Pt2Ga2Sn (space group P-3m1), wavelength: 633, thickness: 10
functional: DFT-PBEsol
minimum plasma energy over polarizations: 6.09 eV
ratio of the second-largest to the largest principal plasma energy: 1
R at 633 nm: 74 %
−ε′/ε″ (633 nm): 0.96
CIE 1976 lightness (L*): 88
a*: -3

SrPt2Ga2 (space group P4/nmm), wavelength: 633, thickness: 10
functional: DFT (r2SCAN)
minimum plasma energy over polarizations: 3.16 eV
ratio of the second-largest to the largest principal plasma energy: 1
R at 633 nm: 64 %
−ε′/ε″ (633 nm): 0.67
CIE 1976 lightness (L*): 83
a*: -1

BaMgZnSn2 (space group P4/nmm), wavelength: 633, thickness: 10
functional: r²SCAN+rVV10
minimum plasma energy over polarizations: 1.10 eV
ratio of the second-largest to the largest principal plasma energy: 1
R at 633 nm: 45 %
−ε′/ε″ (633 nm): 0.00
CIE 1976 lightness (L*): 76
a*: -3

dipotassium diselenide (space group P6_3/m)
functional: DFT (r2SCAN)
minimum plasma energy over polarizations: 0.38 eV
flat-surface absorptance averaged over the solar spectrum: 79 %

CsNb2Te4 (space group Pmm2)
functional: DFT (r2SCAN)
minimum plasma energy over polarizations: 0.95 eV
flat-surface absorptance averaged over the solar spectrum: 69 %
−ε′/ε″ (633 nm): 0.00
R at 633 nm: 33 %
visible light transmission (VLT) at 10 nm film thickness: 48 %

LiSn2 (space group P4/mmm)
functional: DFT (r2SCAN)
minimum plasma energy over polarizations: 6.26 eV
flat-surface absorptance averaged over the solar spectrum: 17 %
−ε′/ε″ (250 nm): 0.39
R at 250 nm: 49 %
visible light transmission (VLT) at 10 nm film thickness: 21 %

Rb3Au7 (space group Cmmm)
functional: DFT (r2SCAN)
minimum plasma energy over polarizations: 2.51 eV
flat-surface absorptance averaged over the solar spectrum: 56 %
−ε′/ε″ (555 nm): 0.00
R at 555 nm: 33 %
visible light transmission (VLT) at 10 nm film thickness: 42 %
555 nm reflectivity contrast between light polarizations: 26 points

NaNiGe (space group P4/nmm), wavelength: 633, thickness: 10
functional: DFT (r2SCAN)
minimum plasma energy over polarizations: 0.76 eV
R at 633 nm: 57 %
−ε′/ε″ (633 nm): 0.52
CIE 1976 lightness (L*): 74
a*: 6
b* color value (+ yellow, − blue): 16

YSn3Sb4 (space group Pm-3m), wavelength: 532, thickness: 10
functional: DFT-PBE
minimum plasma energy over polarizations: 5.40 eV
R at 532 nm: 72 %
−ε′/ε″ (532 nm): 1.03
CIE 1976 lightness (L*): 88
a*: -2
b* color value (+ yellow, − blue): 6

Y3Pd2Pt4In3 (space group C2/m), wavelength: 633, thickness: 10
functional: DFT-PBEsol
minimum plasma energy over polarizations: 3.89 eV
ratio of the second-largest to the largest principal plasma energy: 0.94
R at 633 nm: 65 %
−ε′/ε″ (633 nm): 1.03
CIE 1976 lightness (L*): 75
a*: 12

Ca2ThS3 (space group P4/nmm)
functional: DFT (r2SCAN)
minimum plasma energy over polarizations: 1.12 eV
flat-surface absorptance averaged over the solar spectrum: 62 %
visible light transmission (VLT) at 200 nm film thickness: 2 %

Na2InPb (space group Pmmm), wavelength: 633, thickness: 10
functional: DFT-PBEsol
minimum plasma energy over polarizations: 5.53 eV
R at 633 nm: 78 %
−ε′/ε″ (633 nm): 1.26
CIE 1976 lightness (L*): 92
a*: -8
b* color value (+ yellow, − blue): 16

Li2CaC6P (space group R3m)
functional: r²SCAN+rVV10
minimum plasma energy over polarizations: 0.27 eV
flat-surface absorptance averaged over the solar spectrum: 59 %
−ε′/ε″ (633 nm): 0.00
R at 633 nm: 14 %

LiPt2 (space group Fd-3m), wavelength: 633, thickness: 10
functional: DFT-PBEsol
minimum plasma energy over polarizations: 5.58 eV
ratio of the second-largest to the largest principal plasma energy: 1
R at 633 nm: 77 %
−ε′/ε″ (633 nm): 0.92
CIE 1976 lightness (L*): 88
a*: 3

sodium auride (space group P6_3/mmc), wavelength: 633, thickness: 10
functional: DFT-PBEsol
minimum plasma energy over polarizations: 4.31 eV
ratio of the second-largest to the largest principal plasma energy: 1
R at 633 nm: 67 %
−ε′/ε″ (633 nm): 1.85
CIE 1976 lightness (L*): 85
a*: -3

NaHfS2 (space group R-3m)
functional: r²SCAN+rVV10
minimum plasma energy over polarizations: 1.46 eV
flat-surface absorptance averaged over the solar spectrum: 56 %
−ε′/ε″ (633 nm): 0.00
R at 633 nm: 27 %

Hg3PClF5 (space group Cm)
functional: r²SCAN+rVV10
minimum plasma energy over polarizations: 0.08 eV
flat-surface absorptance averaged over the solar spectrum: 56 %
−ε′/ε″ (633 nm): 0.10
R at 633 nm: 46 %

MgAuGe (space group F-43m)
functional: DFT (r2SCAN)
minimum plasma energy over polarizations: 6.53 eV
flat-surface absorptance averaged over the solar spectrum: 38 %
−ε′/ε″ (633 nm): 1.15
R at 633 nm: 65 %
visible light transmission (VLT) at 10 nm film thickness: 64 %
633 nm reflectivity contrast between light polarizations: 0 points

Y2BiO2 (space group I4/mmm)
functional: DFT (r2SCAN)
minimum plasma energy over polarizations: 0.27 eV
flat-surface absorptance averaged over the solar spectrum: 46 %
−ε′/ε″ (633 nm): 0.00
R at 633 nm: 65 %
visible light transmission (VLT) at 10 nm film thickness: 95 %
633 nm reflectivity contrast between light polarizations: 64 points

Na2SrPdBi4 (space group P4/nmm), wavelength: 633, thickness: 10
functional: r²SCAN+rVV10
minimum plasma energy over polarizations: 1.82 eV
energy width ΔE of the transparent range above the lowest plasmon resonance: 0.00 eV
R at 633 nm: 70 %
−ε′/ε″ (633 nm): 2.40
CIE 1976 lightness (L*): 83
a*: -3

Na2CN (space group R3m)
functional: r²SCAN+rVV10
minimum plasma energy over polarizations: 1.39 eV
flat-surface absorptance averaged over the solar spectrum: 61 %
−ε′/ε″ (633 nm): 0.50
R at 633 nm: 41 %

MgGaAl (space group Pnma), wavelength: 633, thickness: 10
functional: DFT-PBE
minimum plasma energy over polarizations: 4.36 eV
R at 633 nm: 79 %
−ε′/ε″ (633 nm): 0.56
CIE 1976 lightness (L*): 92
a*: 0.00
b* color value (+ yellow, − blue): -1

SrGa3Si (space group I4mm), wavelength: 800, thickness: 10
functional: DFT-PBE
minimum plasma energy over polarizations: 2.56 eV
R at 800 nm: 62 %
−ε′/ε″ (800 nm): 0.00
CIE 1976 lightness (L*): 83
a*: 1
b* color value (+ yellow, − blue): -3

KCu8Se8 (space group Cmmm)
functional: r²SCAN+rVV10
minimum plasma energy over polarizations: 1.04 eV
ratio of the second-largest to the largest principal plasma energy: 0.99

Cs2BH4 (space group P3m1)
functional: r²SCAN+rVV10
minimum plasma energy over polarizations: 0.25 eV
flat-surface absorptance averaged over the solar spectrum: 72 %
−ε′/ε″ (633 nm): 0.00
R at 633 nm: 6 %
visible light transmission (VLT) at 10 nm film thickness: 95 %
633 nm reflectivity contrast between light polarizations: 11 points

CsTaTe3 (space group P6_3/mmc), wavelength: 633, thickness: 10
functional: DFT (r2SCAN)
minimum plasma energy over polarizations: 0.97 eV
R at 633 nm: 35 %
−ε′/ε″ (633 nm): 0.00
CIE 1976 lightness (L*): 61
a*: 7
b* color value (+ yellow, − blue): 11

ScNb3S8 (space group P-3m1)
functional: DFT (r2SCAN)
minimum plasma energy over polarizations: 0.75 eV
flat-surface absorptance averaged over the solar spectrum: 65 %
visible light transmission (VLT) at 200 nm film thickness: 0.0 %

LiMgCd2 (space group I4/mmm), wavelength: 250, thickness: 10
functional: DFT-PBE
minimum plasma energy over polarizations: 7.28 eV
lowest plasmon excitation energy: 8.33 eV
CIE 1976 lightness (L*): 95
width of the photon-energy range with indefinite permittivity: 0.00 eV

Sr2Cu3O5 (space group Cmmm)
functional: DFT (r2SCAN)
minimum plasma energy over polarizations: 0.53 eV
flat-surface absorptance averaged over the solar spectrum: 56 %
−ε′/ε″ (633 nm): 0.00
R at 633 nm: 29 %
visible light transmission (VLT) at 10 nm film thickness: 81 %

MgCuGe (space group P4/nmm)
functional: DFT (r2SCAN)
minimum plasma energy over polarizations: 4.82 eV
flat-surface absorptance averaged over the solar spectrum: 40 %
−ε′/ε″ (300 nm): 0.50
R at 300 nm: 60 %
visible light transmission (VLT) at 10 nm film thickness: 55 %
300 nm reflectivity contrast between light polarizations: 3 points

AgCd2TaF6 (space group P-31m)
functional: DFT (r2SCAN)
minimum plasma energy over polarizations: 0.11 eV
flat-surface absorptance averaged over the solar spectrum: 37 %
−ε′/ε″ (633 nm): 5.48
R at 633 nm: 65 %
visible light transmission (VLT) at 10 nm film thickness: 93 %

Sc3NiC4 (space group Immm)
functional: DFT (r2SCAN)
minimum plasma energy over polarizations: 1.61 eV
flat-surface absorptance averaged over the solar spectrum: 53 %
−ε′/ε″ (633 nm): 0.16
R at 633 nm: 46 %
light transmittance τ_v for a 10-nm-thick layer: 46 %